Computed values

At the r²SCAN level, La$_2$CoAl$_4$Ge$_2$ in I4/mmm shows a heat of formation of -0.65 eV atom⁻¹.

According to r²SCAN, Ca2Pt5P2 in P4/mmm has a heat of formation of -0.93 eV atom⁻¹.

At the r2SCAN+rVV10 level, LiTlBaBr4 in P21/m shows a heat of formation of -1.81 eV atom⁻¹.

According to r²SCAN, Cu$_2$ZrTeSeS in C2/m has a heat of formation of -0.84 eV atom⁻¹.

According to r2SCAN+rVV10, C$_6$H$_3$ClF$_3$NO in P2$_1$/c has a heat of formation of -0.67 eV atom⁻¹.

At the r2SCAN+U level, Ba$_8$Mn$_8$O$_{23}$ in Amm2 shows a heat of formation of -2.55 eV atom⁻¹.

At the r²SCAN level, Sr3Ga2Al4 in C2/m shows a heat of formation of -0.35 eV atom⁻¹.

According to r²SCAN, ThSr2F8 in I4/mmm, tetragonal has a heat of formation of -4.30 eV atom⁻¹.